Boltzmann equation in the hybrid HSE06 run on MnIr2Se4 (Fd-3m), temperature: 300 (remark: without scattering by spins) finished: orientationally averaged κph at T = 300 K from the BTE with HSE06 force constants = 21.21 W/(m·K), κL along the lowest-κ direction at 300 K (HSE06, BTE) = 21.21 W/(m·K), lattice thermal conductivity anisotropy ratio κ_max/κ_min at 300 K (BTE, HSE06) = 1.00
Boltzmann equation in the hybrid HSE06 run on MgCdZn2Se4 (I-42m), temperature: 300 finished: orientationally averaged κph at T = 300 K from the BTE with HSE06 force constants = 7.94 W/(m·K), κL along the lowest-κ direction at 300 K (HSE06, BTE) = 7.70 W/(m·K), lattice thermal conductivity anisotropy ratio κ_max/κ_min at 300 K (BTE, HSE06) = 1.05, average phonon linewidth as a percentage of frequency at 300 K from a BTE calculation at the HSE06 level = 0.96 %